Simulation summary

1. TiO2-II (Pbcn), Ga substituting for Ti, 12.5% Ga: DFT-r2SCAN net spin magnetization integrated over the cell 1 Bohr magnetons, maximum site-projected spin moment 0.217 Bohr magnetons
2. graphite (carbon) (P63/mmc), V(C)^0 (site 1 of 2), 36 atoms/cell: DFT (LDA) (remark: doubtful: the moment doesn't fit the electron count, so bands are partly filled on this k-mesh) net spin magnetization integrated over the cell 0.563 Bohr magnetons, maximum site-projected spin moment 0.077 Bohr magnetons
3. strontium copper oxide (SrCu2O2) (I41/amd), N(O), N doping level: 12.5%: PBEsol+D3(BJ) net spin magnetization integrated over the cell 0.990 Bohr magnetons, maximum site-projected spin moment 0.163 Bohr magnetons
4. CsCl-type caesium bromide, Te(Br), substitution level 1/16: DFT-PBEsol net spin magnetization integrated over the cell 0.999 Bohr magnetons, maximum site-projected spin moment 0.403 Bohr magnetons
5. copper gallium tungsten oxide (CuGaW2O8) (P2), N(O) (site 4 of 4), substitution level 1/16: DFT-r2SCAN net spin magnetization integrated over the cell 1 Bohr magnetons, maximum site-projected spin moment 0.466 Bohr magnetons
6. In2GaPAs2 (Imm2), Cd(In) (next to 4 As), substitution level 1/10: DFT-PBE (remark: doubtful) net spin magnetization integrated over the cell 0.223 Bohr magnetons, maximum site-projected spin moment 0.021 Bohr magnetons
7. MoSSe (P-6m2), Mo(S)^0, 24 atoms/cell: PBE+D2 net spin magnetization integrated over the cell 2 Bohr magnetons, maximum site-projected spin moment 1.546 Bohr magnetons
8. Y2ScAlO6 (R3), neutral Y vacancy (site 2 of 2), 40-atom cell: DFT-PBEsol net spin magnetization integrated over the cell 2.998 Bohr magnetons, maximum site-projected spin moment 0.305 Bohr magnetons
9. GeSi5N8 (Pm), N(i)^0, 42 atoms/cell: DFT (LDA) net spin magnetization integrated over the cell 1 Bohr magnetons, maximum site-projected spin moment 0.467 Bohr magnetons
10. In2Ga2AlP5 (Cm), neutral P vacancy (site 5 of 5), 30-atom cell: DFT-PBE (remark: doubtful) net spin magnetization integrated over the cell 0.375 Bohr magnetons, maximum site-projected spin moment 0.103 Bohr magnetons
11. alpha-aluminium trifluoride, V(Al)^0, 32 atoms/cell: PBEsol+D3(BJ) net spin magnetization integrated over the cell 3 Bohr magnetons, maximum site-projected spin moment 0.421 Bohr magnetons
12. cadmium zinc indium oxide (CdZnIn4O8) (F-43m), Zn(In)^0, 28 atoms/cell: PBE+D3(BJ) net spin magnetization integrated over the cell 1 Bohr magnetons, maximum site-projected spin moment 0.159 Bohr magnetons